crystal, space group, method, remark, result
CaRhAl5, P4/mmm, HSE06 hybrid DFT, -, DOS within ~0.2 eV of EF 0.251 states/eV per atom; polycrystalline shear modulus in the Voigt-Reuss-Hill approximation 66.57 GPa; Hill-averaged Young's modulus 158.8 GPa; c11 186.6 GPa; c12 30.49 GPa; c13 46.04 GPa
rhombohedral Sr2RhGa, "R3m, no. 160", r2SCAN meta-GGA, doubtful, mean carrier speed at the Fermi energy 4.161 10⁵ m/s
orthorhombic TaW5Li4, "Cmmm, no. 65", DFT (PBEsol), -, DOS within ~0.4 eV of EF 0.884 states/eV per atom; polycrystalline shear modulus in the Voigt-Reuss-Hill approximation 35.57 GPa; Hill-averaged Young's modulus 91.97 GPa; maximum zone-centre phonon frequency ω_max of the modelled cell 430.1 1/cm; Poisson's ratio (Hill) 0.293; longitudinal sound velocity vl (polycrystalline) 3.188 km s⁻¹
tetragonal Sc2MoSi5, "I4mm, no. 107", DFT (PBEsol), -, V/N 14.9 Å3/atom
tetragonal La2Zn2AsSbO2, "P4mm, no. 99", HSE06 hybrid DFT, -, theoretical bandgap energy 0.86 eV
orthorhombic AuAs, "Cmcm, no. 63", DFT-LDA, doubtful: it relaxed to a cell whose proportions differ from the given one's by over 8%, ħω_p (directional average) 6.131 eV; ρ × λ (directional average) 11.35 10⁻¹⁶ Ω m²
tetragonal Ca2ZnGa3Al4, "P-4m2, no. 115", DFT (PBEsol), -, bulk modulus K 63 GPa
monoclinic Cd6SeS3Te2, "C2, no. 5", r2SCAN+D4, -, enthalpy of formation -0.71 eV per atom
monoclinic Zr3Rh6Fe2Co, "C2/m, no. 12", BEEF-vdW, not the ground state, DOS within ~0.4 eV of EF 1.028 states/eV per atom; spin polarization P close to the Fermi level -45.80 %; maximum site-projected spin moment 2.949 Bohr magnetons
orthorhombic NiCuGe, "Amm2, no. 38", r2SCAN meta-GGA, -, lowest Γ-point phonon frequency excluding acoustic modes (imaginary reported as negative) 70.56 1/cm
rhombohedral BaSrBiVO6, "R3, no. 146", DFT (PBEsol), doubtful: the cell is unstable against strain in DFT, c11 157.0 GPa; c12 81.00 GPa; c13 44.42 GPa; c33 98.29 GPa; c44 -0.31 GPa
tetragonal LaYRu2Si2, "P4mm, no. 99", r2SCAN meta-GGA, -, basal-plane ρe-ph at 300 K 93.89 μΩ·cm; phonon-limited electrical resistivity ρc at 300 K 60.32 μΩ·cm; λep 0.487; electron mean free path at 300 K 2.621 nm